Calculated properties

Calculations on orthorhombic BaSrMn2Sn2Sb2 in Amm2 with DFT (LDA) (remark: doubtful: it includes the strain energy of another functional's geometry) yield a mixing energy relative to BaMnSnSb and SrMnSnSb in the Cmcm structure of 4.878 meV/atom.